{"formula": "Na2Li4InSb", "sg": "R-3m", "case": "(10-10) slab, t_film = 5.6 Å", "xc": "PBE", "work function φ [eV]": 2.42}
{"formula": "In3P2As", "sg": "I4/mmm", "case": "(100) slab, t_film = 5.9 Å", "xc": "r2SCAN", "work function φ [eV]": 4.75}
{"formula": "TiTaRu2", "sg": "P4/mmm", "case": "(110) slab, t_film = 8.7 Å", "xc": "PBEsol", "work function φ [eV]": 4.67}
{"formula": "ThPd", "sg": "Pnma", "case": "(001) slab, t_film = 11.6 Å", "xc": "PBEsol", "work function φ [eV]": 3.14}
{"formula": "Au", "case": "(111) film, about 13 Å thick", "xc": "r2SCAN", "work function φ [eV]": 4.95}
{"formula": "TiCo2Be", "sg": "Fm-3m", "case": "(110) slab, t_film = 3.9 Å", "xc": "r2SCAN", "work function φ [eV]": 4.28}
{"formula": "WP2", "sg": "Cmc21", "case": "(010) slab, t_film = 22.3 Å", "xc": "r2SCAN", "work function φ [eV]": 4.98}
{"formula": "L12 AlFe3", "case": "(111) slab, t_film = 8.3 Å", "xc": "r2SCAN+rVV10", "work function φ [eV]": 4.89}
{"formula": "Ag2CuSn", "sg": "Pmn21", "case": "(100) slab, t_film = 4.6 Å", "xc": "PBEsol", "work function φ [eV]": 4.55}
{"formula": "Zr2Si", "sg": "I4/mcm", "case": "(101) slab, t_film = 6.2 Å", "xc": "LDA", "work function φ [eV]": 3.11}
{"formula": "Ni2TlS2", "case": "(101) film, approximately 7 Å thick, with Te on the outermost S sites", "xc": "PBEsol", "work function φ [eV]": 4.36}
{"formula": "TaSiC2", "sg": "R3m", "case": "(11-20) slab, t_film = 4.8 Å", "xc": "r2SCAN", "work function φ [eV]": 4.43}